compound, system, functional, remark, "transition-state level, with the zero of energy at the separated reactants [eV]", "transition-state energy difference between the inhibited and uninhibited surfaces (inhibited − uninhibited, each at its best site) [eV]"
bare Cu(100), "reaction MoCl5 → MoCl4* + Cl* at a full inhibitor layer of aniline (bound by aniline → C6H6N* + ½ H2; 3.9 per nm²), 1.01 nm² cell", rev-vdW-DF2//r2SCAN+rVV10, "not checked against measurements; the inhibitors move aside, over an unknown barrier; the top may be a constrained point on the way into the layer", 0.46, 3.42